1. ordered InTe$_{0.5}$S$_{0.5}$ [#160], 2D slab, 3 layers: HSE06+D3 calculated smallest direct gap 0.940 eV
2. CaAl$_{2}$Se$_{4}$, film, in (100) orientation,, about 7 Å thick (on the ordered crystal's own axes), with Te for the outermost Se: LDA electron affinity 3.49 eV